First-principles data

- 4H-SiC in P63mc, O on C's site next to a vacancy of C: HSE06 (remark: shallow levels aren't counted) highest stable charge 4 e, lowest stable charge -1 e
- m-HfO2, Ba incorporated on the Hf sublattice next to Nb incorporated on the Hf sublattice: HSE06 (remark: the host may rearrange around Ba_Hf–Nb_Hf(+2); a lower state of Ba_Hf–Nb_Hf(+2) may be missing; shallow levels aren't counted) highest stable charge 2 e
- ordered Hf0.5Zr0.5O2 in Pc, Si incorporated on the Hf sublattice next to a vacancy on the Zr sublattice, an ordered alloy: HSE06 (remark: Si_Hf–v_Zr(0) can rearrange into a lower defect; the host may rearrange around Si_Hf–v_Zr(0); Si_Hf–v_Zr can rearrange into a lower defect; shallow levels aren't counted) highest stable charge 0 e
- GaN, In incorporated on the Ga sublattice next to P incorporated on the N sublattice: HSE06 (remark: shallow levels aren't counted) highest stable charge 2 e, lowest stable charge 0 e
- monoclinic Ga2O3, Fe incorporated on the Ga sublattice next to In incorporated on the Ga sublattice: HSE06 (remark: shallow levels aren't counted) highest stable charge 1 e, lowest stable charge -1 e